As3In6PSb2 (#157) | r2SCAN+D3(BJ) | longitudinal wave velocity of the polycrystalline aggregate: 3.948 km/s | S-wave velocity of the polycrystalline material: 2.125 km/s | θ_D from elastic constants: 228.2 K
spinel In2O4Zn | AM05 | longitudinal wave velocity of the polycrystalline aggregate: 5.828 km/s | S-wave velocity of the polycrystalline material: 2.970 km/s | θ_D from elastic constants: 421.8 K